Computed values

a parallel bilayer of MoS2 in AbA AbA stacking, at -1% biaxial strain, sites lettered from the bottom, anions in capitals
functional: HSE06-D3(BJ) on r²SCAN+rVV10 geometries
remark: not checked against measurements; sensitive to the layer spacing, which this method didn't relax
energy relative to AbA BcB stacking: 114.08 meV per unit cell